Computed values

Crystal & System & Method & Ga(central)–O(leaving) bond length [angstrom] & Imaginary frequency (absolute value) [1/cm] \\
\hline
transition state in the aqueous cleavage of the Ga-O bond of Ga(OH)2(H2O)-OSn(OH)3 (a cluster model of an oxide of In, Ga, Zn or Sn, such as IGZO or ITO) by OH⁻ & 3 further explicit waters, etchant at 1 mol/L, hydrolysis; at this point: Ga-O breaks & B3LYP-D4/C-PCM & 2.694 & 45 \\